InF3(01-12) surface, ligand transfer F* + HCl → Cl* + HF, which hands Cl to a top In atom (originally bonded to 6 F), surface area of 1.17 nm² per cell
functional: transition-state theory on r2SCAN+rVV10
remark: this method missed its lab check on barriers
log10 of the rate constant of crossing the barrier in s⁻¹ (from the adsorbed state, 150 °C): 11.6
log10 of the rate constant of crossing the barrier in s⁻¹ (from the adsorbed state, 250 °C): 11.8
log10 of the rate constant of crossing the barrier in s⁻¹ (from the adsorbed state, 350 °C): 11.9

bond scission of adsorbed SiHCH2CHCH2 that gives CH2CHCH2* and SiH* on the Si-terminated (111) surface of NiSi2
functional: harmonic transition-state theory on r2SCAN+rVV10//rev-vdW-DF2
remark: the same calculation in rev-vdW-DF2 missed its lab check on barriers; no saddle, as the path falls straight to the products
log10 of the forward rate constant in s⁻¹ (200 °C): 6.6
log10 of the forward rate constant in s⁻¹ (300 °C): 7.9
log10 of the forward rate constant in s⁻¹ (400 °C): 8.9
log10 of the backward rate constant in s⁻¹ (300 °C, per site at unit coverages): 11.7

Sr/F co-substituted anatase TiO2 with 1 Sr on the Ti sublattice and 2 F on the O sublattice per 8 f.u., minimum-energy configuration among those examined, no residual stress, sp. gr. P-42m
functional: r2SCAN+rVV10
remark: not checked against measurements
mean bond length of Ti: 1.922 Å
effective coordination number of Ti: 5.6
mean bond length of Sr: 2.483 Å
effective coordination number of Sr: 6

0.5 ML O(3-fold hollow)/Mo(110)-(2×1), Cl atom (in Cl3Ti; bonded to Ti, and to 2 Mo of the surface) of the adsorbed product of the step TiCl4 → TiCl3* + Cl*, adsorbed at an areal density of 0.89/nm²
functional: r2SCAN ΔSCF on r2SCAN+rVV10 geometries
remark: not checked against measurements; the product may have lower forms
core-level Cl 2p3/2 binding-energy shift (relative to Cl bonded to Ti in gaseous TiCl4, after adding the adsorbate-free surface's work function): -2.25 eV
initial-state part of the Cl 2p3/2 shift (relative to Cl bonded to Ti in gaseous TiCl4, after adding the adsorbate-free surface's work function): 0.27 eV
final-state (screening) part of the Cl 2p3/2 shift (relative to Cl bonded to Ti in gaseous TiCl4, after adding the adsorbate-free surface's work function): -2.52 eV

gas-phase dissociative ionization e⁻ + Rh(EtCp)(cod) → Rh(EtCp) + cod⁺ + 2 e⁻, cod: 1,5-cyclooctadiene
functional: r2SCAN-D4//ωB97X-D3(BJ)
remark: not checked against measurements
thermochemical threshold energy at 0 K: 12.22 eV

tantalum nitride in P-6m2, No. 187, WC-type structure, in hydrostatic tension
functional: r2SCAN
distance between the Ta-N neighbours that the load stretches most (at 0% mean linear strain): 2.226 Å
distance between the Ta-N neighbours that the load stretches most (at 0.8% mean linear strain): 2.243 Å
distance between the Ta-N neighbours that the load stretches most (at 2% mean linear strain): 2.269 Å
distance between the Ta-N neighbours that the load stretches most (at 4% mean linear strain): 2.313 Å
distance between the Ta-N neighbours that the load stretches most (at 6% mean linear strain): 2.357 Å
distance between the Ta-N neighbours that the load stretches most (at 8% mean linear strain): 2.401 Å

free-standing (100) slab of antipolar orthorhombic (Pbca) HfO2 with 6 cation layers, clean surfaces, biaxial strain ε = +1.5%, indices of the 10.0 × 5.2 × 5.0 Å bulk cell
functional: r2SCAN+rVV10
remark: not checked against measurements; it may have no barrier to the lower form; only metastable
mean bond length of O bound to 2 cations (at the surface): 1.97 Å
mean Bader charge of O bound to 2 cations (at the surface): -1.22 e
mean bond length of O bound to 4 cations (at the surface): 2.23 Å
mean Bader charge of O bound to 4 cations (at the surface): -1.37 e

amorphous phase of In-Ga-Zn-O with 5:1:3 cation stoichiometry, In atom (with a share of the trapped electrons; neighbours O at 2.15, 2.26, 2.29, 2.38 and 2.65 Å; nearest metal In at 3.04 Å; 4.92 Å from the defect) at an O vacancy holding one H (charge -1; as H on metal; the missing O was bonded to 3 In and 1 Zn; nearest metals In at 1.7 Å, Zn at 2.1 Å, In at 2.5 Å, In at 2.6 Å and In at 3.4 Å)
functional: r2SCAN
remark: such values missed their lab check, which had only other elements; a learned potential made the glass; it may ionize in a larger cell; metals trap two of the electrons, and in HSE06 such forms are almost never as stable as charge +1
quadrupole coupling C_Q of ¹¹⁵In: -198 MHz
field-gradient asymmetry η: 0.82

aqueous S2O3²⁻, singlet; ligand, in any protonation state: thiosulfate
functional: ωB97M-V/SMD//B3LYP-D4 with no outer waters
intrinsic atomic orbital charge on the most negative donor atom: -1.11 e

SiMe3(NHSiMe3) adsorbed on amorphous SiO2 with 4.1 Si-CH3 per nm², not dissociated, surface concentration 0.69E14 cm-2
functional: ωB97M-V//r2SCAN+rVV10
remark: not checked against measurements; one small patch, and a learned potential made the glass
adsorption energy (negative if bound): -0.70 eV

H3PO4-assisted aqueous reaction Si(OSiH3)2(NH2)-NHSiH3 + H2O (Si–N cleavage, Si oxynitride cluster model), 1 M etchant, 3 more waters treated explicitly, associative channel
functional: r2SCAN-D4/SMD//B3LYP-D4
remark: this method missed its lab check
Gibbs energy of the product complex relative to the separated reactants (25 °C): -35.8 kJ/mol

the aqueous cleavage of the Ti-N bond of Ti(OH)3-NHTi(OH)3 (a cluster model of the oxidised surface of a nitride of Ti) by H2O2 (keeping its O-O bond), 3 further explicit waters, etchant at 1 mol/L, a path on which the metal first binds the new group
functional: PBE0-D3(BJ)/SMD//B3LYP-D4
remark: this method missed its lab check; includes the metal's uptake of water; the metal may hold too few waters; forms with a further bridge, which can be much lower, were left out
Gibbs energy of the reactant complex relative to the separated reactants (25 °C): -11.5 kJ/mol
Gibbs energy of the first transition state relative to the separated reactants (Ti-O forms, 25 °C): 1.5 kJ/mol
Gibbs energy of the first intermediate relative to the separated reactants (with the bond whole and a new group other than water on the metal, 25 °C): -6.4 kJ/mol
Gibbs energy of the second transition state relative to the separated reactants (H transfer, 25 °C): 7.9 kJ/mol
Gibbs energy of the second intermediate relative to the separated reactants (with the bond whole and a new group other than water on the metal, 25 °C): -15.5 kJ/mol
Gibbs energy of the third intermediate relative to the separated reactants (with the bond whole and a new group other than water on the metal, 25 °C): -56.9 kJ/mol